Computed values

Q: What does r²SCAN+rVV10 give for AuGe5Te4 (#8)?
A: The plasma frequency ωp is 3.79 eV, the Fermi-surface rms average of vF is 7.83 ×10⁵ m/s, the ρ0λ product is 28.8 ×10⁻¹⁶ Ω m², the lowest free-carrier plasma energy is 3.25 eV, the Drude plasma energy (maximum over directions) is 4.35 eV and the ρλ product along the best axis is 22.0 ×10⁻¹⁶ Ω m².

Q: What does r²SCAN+rVV10 give for C9H6O2 (#2)?
A: The K0 is 14 GPa.

Task: estimate the r2SCAN meta-GGA result for Tb2Ni2Sn (P4/mbm).
Answer: interband ε2 at 3 eV 13 and interband ε2 at 5 eV 6.8

Q: What does r2SCAN meta-GGA give for Pd3Cu2Au3 (Pmmm)?
A: The worst-axis resistivity scaling figure of merit ρ0 × λ is 11.4 ×10⁻¹⁶ Ω m².

Q: What does r2SCAN meta-GGA give for Th2Al7 (#55)?
A: The ΔEf is -0.36 eV per atom.

Q: What does r²SCAN+U give for V6O11F (#6)?
A: The zz component of the F electric-field-gradient tensor in its principal axis system is -8.34 ×10²¹ V/m² and the quadrupole asymmetry parameter for fluorine is 0.67.

Q: What does r²SCAN+rVV10 give for BaAsS2 (C2)?
A: The nearest-neighbour As–S distance is 2.22 Å and the nearest-neighbour Ba–S distance is 3.10 Å.

Q: What does r2SCAN meta-GGA give for V2Ni9Ga (#123)?
A: The interband ε2 at 0.5 eV is 39, the interband ε2 at 0.75 eV is 60, the interband ε2 at 1 eV is 58, the interband ε2 at 1.25 eV is 59, the interband ε2 at 1.5 eV is 60 and the interband ε2 at 2 eV is 39.

Q: What does r2SCAN meta-GGA give for La2AuZn7 (#115)?
A: The number of 3d electrons per zinc atom in filled states is 10 and the centre of gravity of the occupied Zn 3d states with respect to the Fermi energy is -7.32 eV.

Q: What does r²SCAN+rVV10 give for SrGe2F6 (C2/m)?
A: The K0 is 37 GPa.

Task: estimate the r²SCAN+rVV10 shifted to the HSE06 gap result for AgAlTeSe (#24).
Answer: calculated blueshift of the absorption onset from the bandgap 0.09 eV, photon energy hν at the 10 per micron onset of direct absorption 3.36 eV, direct absorption coefficient at 589 nm 0.51 per μm and photovoltaic efficiency limit of a 0.5 μm film from direct optical transitions 18.1 %

Task: estimate the r2SCAN meta-GGA result for Cr2NiPd6 (Fmmm).
Answer: plasma frequency ωp 3.28 eV, Fermi-surface rms average of vF 2.51 ×10⁵ m/s, ρ0λ product 13.9 ×10⁻¹⁶ Ω m², lowest free-carrier plasma energy 2.91 eV, Drude plasma energy (maximum over directions) 3.91 eV and ρλ product along the best axis 10.2 ×10⁻¹⁶ Ω m²

Task: estimate the r2SCAN meta-GGA result for Ag5Au6Ga (Cmmm).
Answer: interband ε2 at 0.5 eV 124, interband ε2 at 0.75 eV 51, interband ε2 at 1 eV 25, interband ε2 at 1.25 eV 13, interband ε2 at 1.5 eV 7.8 and interband ε2 at 2 eV 4.1

Q: What does r2SCAN meta-GGA give for YFeGe2 (#62)?
A: The largest spin magnetic moment in an atom-centered sphere is 2.53 μB, the average spin splitting within 1 eV below the valence band maximum is 0.067 eV, the mean spin splitting ⟨ΔEs⟩ of the empty bands (lowest 1 eV) is 0.056 eV, the maximum current spin polarization is 17 % and the total energy of the lowest non-AM ordering minus that of the lowest AM ordering is 38 meV per magnetic atom.

Task: estimate the r²SCAN+U result for Ra6PuO8 (#225).
Answer: ΔEf -2.81 eV per atom

Task: estimate the r²SCAN+rVV10 result for C9H11CuNO3 (#2).
Answer: size of the Cu NMR quadrupolar coupling CQ 37.0 MHz and maximum copper nuclear quadrupole resonance (NQR) frequency 18.8 MHz